LAK with a full core hole on r2SCAN geometries predicts that an O atom (of a hydroxyl; neighbours Zn at 1.97 Å (which has 4 O), Ga at 2.21 Å (5 O), In at 2.25 Å (6 O); H at 0.968 Å; 0.97 Å from the defect) at interstitial H (charge +1; as a hydroxyl; nearest metals Zn at 2.5 Å, Ga at 2.7 Å, In at 2.8 Å, Zn at 2.9 Å and Zn at 3.0 Å) in low-density non-crystalline InGaZnO4 (mass density 5.53 g/cm³) (broadening = 1 eV, energy calibrated to expt. ZnO peak) (remark: not checked against measurements; a learned potential made the glass) has a peak cross-section of the O K-edge absorption (1st of 3 peaks) of 1.32 Mb, a peak cross-section of the O K-edge absorption (2nd of 3 peaks) of 0.69 Mb and a peak cross-section of the O K-edge absorption (3rd of 3 peaks) of 0.66 Mb.